Simulation summary

We ran GGA-PBEsol on HfNiTi2Si4 in Pm and found that its bulk modulus K is 134 GPa.
When tetragonal CdGeN₂ in I-4m2 is calculated with RPA@r2SCAN, the formation energy from the elements is 0.84 eV/atom.
We ran vdW-DF2 on tetragonal ZrTiCu in P4/nmm and found that its formation energy from the elements is -0.12 eV/atom.
When trigonal PbAg₂S₂ in P-3m1 is calculated with LDA, the wavenumber of the lowest-lying optical phonon at the Brillouin zone centre (negative if imaginary) is 52.17 cm-1.
When TiTa2Si2C5 in P3m1 is calculated with GGA-PBEsol, the density of states within about 0.2 eV of the Fermi energy is 0.347 states/eV per atom, the G_VRH is 84.80 GPa, the E_VRH is 223.7 GPa, the C11 is 357.1 GPa, the C12 is 120.5 GPa and the C13 is 127.6 GPa.
We ran r²SCAN on tetragonal Ti₂NbSi₂ in P4/mbm and found that its formation energy from the elements is -0.80 eV/atom.
When Ti2ZrRh in P4/mmm is calculated with PET-OMat-S (machine-learned potential), the volume is 17.3 Å3/atom.
We ran r²SCAN on rhombohedral Cd₃Zn₂SSe₄ in R3m and found that its wavenumber of the lowest-lying optical phonon at the Brillouin zone centre (negative if imaginary) is 25.50 cm-1.